[HSE06] ordered Ga0.2Al0.8N in Immm, uniaxial strain ∥ [010]: +1.5%: computed lowest direct band-gap energy E_dir = 4.947 eV